Simulation summary

MgZr3C2 in P6_3/mmc, neutral argon at an interstitial site (Ar(i)), 36-atom supercell, referenced to the pure elements | PET-MAD-S 1.6 (machine-learned potential) | defect formation energy 3.16 eV
K2MgCl2I2 in I4/mmm, neutral Mg vacancy, 35-atom cell, from the pure elements | DFT (LDA) (remark: doubtful: it includes the strain energy of another functional's geometry) | defect formation energy 5.62 eV